{"formula": "V2Pd9Te", "sg": "P4/mmm", "xc": "DFT-r2SCAN", "heat of formation [eV/atom]": -0.2}
{"formula": "Sc3CoGa3Si2", "sg": "P-62m, no. 189", "xc": "DFT-r2SCAN", "heat of formation [eV/atom]": -0.7}